First-principles data

| compound | space group | theory | remark | formation energy from the elements [eV atom⁻¹] | measured |
|---|---|---|---|---|---|
| Mg5Se2STe2 | Cm | MS0 | - | -1.24 | - |
| zirconium niobium tantalum germanide ZrNbTa2Ge2 | P4mm | HSE06 | - | -0.59 | - |
| Mo3TiS2Se6 | P3m1 | vdW-DF3-opt1 | doubtful: it includes the strain energy of another functional's geometry | -0.87 | - |
| molybdenum boride Mo2B | P-31m | r²SCAN | - | -0.13 | Mo2B (I4/mcm): formation enthalpy -25.5 kcal/mol (298 K) |
| SnCd4Se2Te3 | R3m | AM05 | doubtful: it includes the strain energy of another functional's geometry | -0.36 | - |
| Ag-Cu-Bi compound AgCu2Bi | Pmmn | HSE06 | - | 0.10 | - |
| AlAgSe2O8 | C2/m | HSE06 | doubtful: it includes the strain energy of another functional's geometry | -1.11 | - |
| CaPbF6 | R-3 | r²SCAN | - | -2.91 | - |
| ZnPb2O2BrCl | Cm | LDA | - | -1.39 | - |
| MgAg2GeSeTe3 | Cm | PBEsol | - | -0.25 | - |
| hafnium platinum selenide Hf2PtSe6 | R-3 | rVV10 | - | -0.91 | - |
| Rh-Ir-Al compound Rh4IrAl5 | P4/mmm | revTPSS | doubtful: it includes the strain energy of another functional's geometry | -1.06 | - |
| Y-Co-Al compound YCoAl5 | P4/mmm | OFR2 | - | -0.49 | - |
| Nb2Ta2AsSb3 | Pmm2 | HSE06 | - | -0.31 | - |
| ZrSSe | Pnma | HSE06 | - | -1.57 | - |
| gold indium bismuth antimonide Au2In2BiSb | P-4m2 | PBEsol | - | -0.11 | - |